Calculated properties

| crystal | symmetry | case | theory | result |
|---|---|---|---|---|
| Li3PS4 | I-42m | - | HSE06 hybrid DFT | theoretical band gap 3.98 eV |
| CaMnO2 | C2/m | -2.4% biaxial strain in the (001) plane | DFT (PBE) | net magnetic moment 0.00 μB per atom |